Calculated properties

β-Si3N4 (P63/m), Hf on Si's site next to Mg on Si's site, in its lowest form at each charge | HSE06 hybrid DFT (remark: not checked against measurements) | lowest diagonal component of the elastic dipole tensor in its principal axes, for charge state -2 and a Fermi level at the valence band edge (positive if it swells the crystal) 20.3 eV | intermediate principal value of the force dipole tensor (elastic dipole, positive for dilation of the crystal) in the -2 charge state, EF at the valence band top 35.9 eV | largest principal value of the elastic dipole tensor in charge state -2 with the Fermi level at the VBM (positive for lattice expansion) 45.5 eV
tetragonal ZrSiO₄ (No. 141), interstitial Be (Beᵢ), at the global minimum of its migration energy profile | r2SCAN meta-GGA (remark: not checked against measurements) | lowest diagonal component of the elastic dipole tensor in its principal axes, for charge state +2 and a Fermi level at the valence band edge (positive if it swells the crystal) 3.0 eV | intermediate principal value of the force dipole tensor (elastic dipole, positive for dilation of the crystal) in the +2 charge state, EF at the valence band top 5.9 eV | largest principal value of the elastic dipole tensor in charge state +2 with the Fermi level at the VBM (positive for lattice expansion) 7.1 eV